Simulation summary

rev-vdW-DF2 gives the band of the O-H stretch of hydrogen-bonded OH bonded to Si (one mode per cell) at the reacting site after the step B-O-H* + HfCl4 → B-O-HfCl3* + HCl (earlier: BCl3 binds at O-H and loses Cl as HCl, then H2O replaces the grafted group's Cl with OH, releasing HCl (twice)) on Q³ α-cristobalite SiO₂(101) surface (4.9 SiOH nm⁻²) (A_cell = 1.6 nm²) (remark: not checked against measurements; the product may have lower forms) an integrated IR absorption intensity per cell, polarised along the surface normal of 220 km/mol.

rev-vdW-DF2 predicts that the band of the wag of NH2 bonded to two Mo (one mode per cell) at the reacting site before the step NH2* → NH* + H* (earlier: NH2 is adsorbed alone) on bare molybdenum (110) substrate (A_cell = 1.1 nm²) (remark: not checked against measurements) has an integrated IR absorption intensity per cell, polarised along the surface normal of 0.0 km/mol.

PBEsol predicts that the band of the wag of NH2 bonded to Ge (mixed with the Ge-N stretch of NH2 bonded to Ge; one mode per cell) at the reacting site after the step NH3(g) → NH2* + H* (at neighbouring atoms of two dimers in one row (bare Ge and bare Ge)) on bare Si(001) slab with the (2×1) reconstruction (A_cell = 2.4 nm²) (remark: not checked against measurements; the product may have lower forms; rough, from few k-points) has an IR intensity per cell summed over both in-plane directions of 74 km/mol.

r2SCAN+rVV10 gives the band of the Si-N stretch of N bonded to two C and Si (mixed with the symmetric N-C stretch of CH3 bonded to N; one mode per cell) at the reacting site before the step O-H* + O-SiMe2(NMe2)* → (O)2SiMe2* + HNMe2 (earlier: SiMe2(NMe2)2 binds at O-H and loses NMe2 as HNMe2) on amorphous InGaZnO₄ slab bearing 6.9 OH per square nanometer of surface (A_cell = 1.2 nm²) (remark: not checked against measurements; one small patch, and a learned potential made the glass) an integrated IR absorption intensity per cell, polarised along the surface normal of 7.4 km/mol.

PBEsol predicts that the band of the antisymmetric N-H stretch of weakly hydrogen-bonded NH2 bonded to Si (5 modes per cell) at the reacting site before the step N-MoF5* + NH3 → N-MoF4(NH2)* + HF (earlier: MoF6 binds at N-H and loses F as HF; one surface proton had also moved) on β-Si3N4(0001) with 6.0 NH2 and 6.0 NH per nm² (1.5 nm² cell) (remark: not checked against measurements; rough, from few k-points) has an IR intensity per cell summed over both in-plane directions of 480 km/mol.

PBEsol gives the band of the up-and-down vibration of H bonded to three Ru (one mode per cell) at the reacting site after the step H2O → OH* + H* (H2O dissociates at a bond to H) on bare ruthenium (0001) substrate (A_cell = 1.0 nm²) (remark: not checked against measurements; the product may have lower forms) an integrated IR absorption intensity per cell, polarised along the surface normal of 0.1 km/mol.

rev-vdW-DF2 gives the band of the antisymmetric Zn-F stretch of F bonded to three Zn (mixed with the skeletal bend at Zn bonded to four F and O; skeletal bend at Zn bonded to two F and two O; 10 modes per cell) on fluorinated wurtzite ZnO(10-10), with 11.9 F per nm² (A_cell = 1.3 nm²) (remark: not checked against measurements; less sure, as it couples to atoms that were held) an integrated IR absorption intensity per cell, polarised along the surface normal of 12 km/mol.

r2SCAN+rVV10 gives the band of the O-H stretch of hydrogen-bonded OH bonded to two Hf (one mode per cell) at the reacting site after the step N-H* + SiMe3(NMe2) → N-SiMe3* + HNMe2 on aminated monoclinic HfO₂(001) covered with bridging NH₂ (3.8 per nm²) and bridging OH (3.8 per nm²) (A_cell = 1.1 nm²) (remark: not checked against measurements; the product may have lower forms) an integrated IR absorption intensity per cell, polarised along the surface normal of 4.4 km/mol.